{"compound": "cubic BaF2(110)/orthorhombic Zn2SnO4(010) [spinel (110)] heterojunction, lattice match 2", "method": "r2SCAN+rVV10 with HSE06 band edges", "valence offset (film less substrate) [eV]": -3.00, "conduction offset (film less substrate) [eV]": 3.01}
{"compound": "tetragonal SnF4(001)/tetragonal BaWO4(001) heterojunction", "method": "r2SCAN+rVV10 with HSE06 band edges", "valence offset (film less substrate) [eV]": -4.48, "conduction offset (film less substrate) [eV]": -5.15}
{"compound": "cubic CaO(100)/rhombohedral CdCN2(01-12) heterojunction", "method": "r2SCAN+rVV10 with HSE06 band edges", "valence offset (film less substrate) [eV]": -0.949, "conduction offset (film less substrate) [eV]": 0.766}
{"compound": "perovskite CaSnO3(100)/zinc-blende AlSb(110) heterojunction", "method": "r2SCAN+rVV10 with HSE06 band edges", "valence offset (film less substrate) [eV]": -3.57, "conduction offset (film less substrate) [eV]": -0.914}